Simulation summary

Crystal; Symmetry; Case; Method; Remark; Result
alpha-quartz SiO₂; P3₂21, no. 154; nearest-neighbor B_Si–Fᵢ pair, charge state -1, C1 symmetry; HSE06 at r2SCAN's lattice; -; "average distance between the defect B atom and 3 neighboring O atoms 1.361 angstrom; d(F–Si) at the defect 1.632 angstrom"
InGaZnO₄ (amorphous, quench rate = 3 K/ps); -; O atom (bonded to 2 In and 2 Zn at 2.02 to 2.19 Å), quenched sample no. 2, free of defects; HSE06 on r2SCAN geometries; "such values missed their lab check; a learned potential made the glass"; ¹⁷O NMR quadrupolar coupling parameter C_Q -3.09 MHz
hexagonal WC; P6̄m2, no. 187; freestanding (101̄0) thin film (t = 1.26 nm), asymmetric slab of 10 atomic layers, C-terminated top surface, T = 300 K, transport along [0001], projected onto atomic spheres; r2SCAN; "magnetic here, unlike the bulk, perhaps spuriously; functionals differ widely on its moments; another spin state competes"; "fraction of the ballistic conductance carried by layer 7 from the top (C) 1.4 %; fraction of the ballistic conductance carried by layer 8 from the top (W) 9.9 %; fraction of the ballistic conductance carried by layer 9 from the top (C) 2.9 %; fraction of the ballistic conductance carried by layer 10 from the top (W) 48.5 %"
ferroelectric orthorhombic HfO₂; -; point defect V_Hf, charge -1, spin 1/2, about C1 symmetry, nucleus: Hf with 7 O at 2.06 to 2.39 Å, 3.23 Å from the atom with the most spin; DD-PBE0 on HSE06 geometries; "the state is in doubt; the electron may be partly the host's own"; Voronoi spin population of the atom -0.003 electrons
cubic Al; Fm3̄m, no. 225; Be_Al at the (111) CTB; r2SCAN (VASP); this method missed its lab check; change in fault energy per 1% of sites, estimated for a dilute random solid solution 1.0 mJ/m²
gas-phase ion-pair formation e⁻ + RhCp(PF3) → Rh(PF3)⁺ + Cp⁻ + e⁻; -; -; PBE0-D3(BJ)//ωB97X-D3(BJ); "not checked against measurements; a ground state's spin is unsure"; 0 K thermochemical limit for the reaction 8.82 eV
beta-LuAlB₄; -; r2SCAN-relaxed structure, c < a < b; PBEsol; -; "ρ₀λ product along a (constant mean free path approximation) 30.3 ×10⁻¹⁶ Ω m²; b-axis ρ₀λ figure of merit in the constant-mean-free-path approximation 41.8 ×10⁻¹⁶ Ω m²; resistivity–mean free path product for transport along c, constant-λ approximation 12.4 ×10⁻¹⁶ Ω m²; product of bulk resistivity and electron mean free path ρ0λ (constant λ, conductivity averaged over directions) 21.8 ×10⁻¹⁶ Ω m²"
dissociation of adsorbed SiHCl into adsorbed SiCl and adsorbed H on the Si-terminated (021) surface of C49-TiSi₂ (indexed with a < c < b); -; -; r2SCAN+rVV10//rev-vdW-DF2; the same calculation in rev-vdW-DF2 missed its lab check; transition-state energy relative to the adsorbed reactant 0.36 eV